Calculated properties

When CuMnF<sub>6</sub> [P2/c] is calculated with r2SCAN, the formation energy per atom is -2.33 eV atom⁻¹. We ran r2SCAN on Ba2MgOsO6 [Fm-3m] and found that its formation energy per atom is -2.46 eV atom⁻¹. We ran r2SCAN on TlGd<sub>4</sub>O<sub>4</sub>Br [P4<sub>2</sub>/mmc] and found that its formation energy per atom is -2.85 eV atom⁻¹. When CsNa<sub>2</sub>TaS<sub>4</sub> [I-42m] is calculated with r2SCAN, the formation energy per atom is -1.40 eV atom⁻¹. We ran r2SCAN on Ag3VO4 [C2/c] and found that its formation energy per atom is -1.23 eV atom⁻¹. We ran r²SCAN+rVV10 on Ba2ScVO6 [Cmc21] and found that its formation energy per atom is -3.25 eV atom⁻¹. We ran r2SCAN on SrCoMnThO<sub>6</sub> [P-1] and found that its formation energy per atom is -2.76 eV atom⁻¹. When Li<sub>3</sub>Ca<sub>2</sub>(CN<sub>2</sub>)<sub>2</sub>(N<sub>3</sub>)<sub>3</sub> [C2/m] is calculated with r²SCAN+rVV10, the formation energy per atom is -0.53 eV atom⁻¹.